Calculated properties

We ran r2SCAN+rVV10 on ZrCl4 adsorbed on a-SiO2 with an OH site density of 4.1 sites/nm² (1.45 nm² cell) (remark: not checked against measurements; one patch of a glass that a learned potential made; the slab has a lower form) and found that its non-dissociative adsorption energy (negative if bound) is -1.31 eV.